Simulation summary

According to DFT-r2SCAN, Ca2PtIn [Fm-3m] has a magnetization M of 0.00 μB/atom.

According to r²SCAN+rVV10, ScGa4N5 [P3m1] has a calculated band gap of 2.22 eV.

According to DFT-r2SCAN, BaBC3N3(CN) [C2/m] has a magnetization M of 0.00 μB/atom.

According to DFT-r2SCAN, K2Nb2Si3O12 [C2/c] has an atomic volume of 14.0 Å³ per atom.

According to phonons alone in PBEsol, at 300 K, NiPtZn2 [P4/mmm] has an electron mean free path at 300 K of 28.0 nm.

According to DFT-r2SCAN, CsScTe3 [P21/c] (no spin) has an atomic volume of 38.3 Å³ per atom.

According to DFT-HSE06, BaNbO2N [Pmma] has a magnetization M of 0.00 μB/atom.

According to vdW-DF-cx, Sr3Cu2O4Br2 [I4/mmm] has an atomic volume of 17.0 Å³ per atom.